Computed values

Formula	Symmetry	Case	Functional	Result
tetragonal NiCaSb2(100) slab	P4/nmm, #129	6.5 Å film	PBEsol+DMFT	largest lasting moment of a d shell in the paramagnet 0.098 μB; largest instantaneous moment of a d shell 0.978 μB; mass enhancement of the quasiparticles 1.195
tetragonal Ga4V2Ca	I4/mmm, #139	-	PBEsol+DMFT	largest lasting moment of a d shell in the paramagnet 0.735 μB; largest instantaneous moment of a d shell 2.046 μB
tetragonal CuAg3Co3Ir	P-4m2, #115	-	PBEsol+DMFT	largest lasting moment of a d shell in the paramagnet 1.733 μB; largest instantaneous moment of a d shell 1.910 μB
Fe7Ni3	-	(100) film, about 13 Å thick ({110} on the underlying cubic axes), with Mn for the outermost Fe	PBEsol+DMFT	largest lasting moment of a d shell in the paramagnet 3.892 μB; largest instantaneous moment of a d shell 3.984 μB